Calculated properties

PBEsol+D3(BJ) gives Li1 O1 P1 Sr2 (space group P4/mmm) a heat of formation of -1.9 eV atom⁻¹. GGA-PBEsol predicts that As4 Ca3 Cu2 Mg2 (space group P-3m1) has a heat of formation of -0.9 eV atom⁻¹. GGA-PBEsol gives Ag1 Cd1 In1 S3 (space group Cm) a heat of formation of -0.5 eV atom⁻¹. r²SCAN+D3(BJ) gives O5 S1 Ti3 (space group P31m) a heat of formation of -2.9 eV atom⁻¹. SCAN gives Al1 Cu1 Pt2 (space group Cmmm) a heat of formation of -0.8 eV atom⁻¹. r²SCAN+rVV10 gives ordered Mg0.25Cd0.75S0.5Se0.5 (space group R3m) (remark: doubtful: it includes the strain energy of another functional's geometry) a heat of formation of -0.9 eV atom⁻¹. HSE06 gives P3 Ta2 (space group P-6m2) a heat of formation of -0.8 eV atom⁻¹. rVV10 predicts that SnSc4S7 (space group P-3m1) has a heat of formation of -1.8 eV atom⁻¹.